gaseous AlMe2(NC4H8), name: dimethyl(pyrrolidino)aluminium
functional: ωB97M-V//ωB97X-D3(BJ)
remark: the ion is at best metastable
proportion of Al 3p character in the extra electron's orbital in the optimised anion structure: 44 %
proportion of Al 3s character in the extra electron's orbital in the optimised anion structure: 14 %
proportion of H 1s character in the extra electron's orbital in the optimised anion structure: 8 %
proportion of N 2p character in the extra electron's orbital in the optimised anion structure: 4 %
proportion of C 2s character in the extra electron's orbital in the optimised anion structure: 4 %
proportion of the added electron's orbital lying outside the occupied shells of the free atoms at the optimized anion geometry: 21 %